First-principles data

| Compound | Symmetry | Theory | Remark | Result |
|---|---|---|---|---|
| CuScSe<sub>2</sub> | P3m1, No. 156 | r²SCAN | the crystal is unstable | reaction energy for release of solid selenium 0.42 eV per Se atom |
| AgBiP2Se6 | R-3 | r²SCAN+rVV10 | - | reaction energy for release of solid selenium 0.25 eV per Se atom; weight loss as selenium in the first decomposition step 39.6 % |
| antimonselite (Sb<sub>2</sub>Se<sub>3</sub>) | - | r²SCAN+rVV10 | - | reaction energy for release of solid selenium 0.48 eV per Se atom; weight loss as selenium in the first decomposition step 49.3 % |
| RbCuSe | Pmma, No. 51 | r²SCAN+rVV10 | the crystal is unstable | reaction energy for release of solid selenium 0.83 eV per Se atom |
| Ba<sub>2</sub>ZrSe<sub>4</sub> | I4/mmm, No. 139 | r²SCAN+rVV10 | the crystal is unstable | reaction energy for release of solid selenium 1.12 eV per Se atom |
| InSiSe<sub>3</sub> | R-3, No. 148 | r²SCAN+rVV10 | - | reaction energy for release of solid selenium 0.89 eV per Se atom; weight loss as selenium in the first decomposition step 41.6 % |
| NaBiSe2 | R-3m | r²SCAN+rVV10 | - | reaction energy for release of solid selenium 1.04 eV per Se atom; weight loss as selenium in the first decomposition step 30.4 % |
| CsLuSe<sub>2</sub> | P-6m2, No. 187 | r²SCAN+rVV10 | the crystal is unstable | reaction energy for release of solid selenium 3.83 eV per Se atom |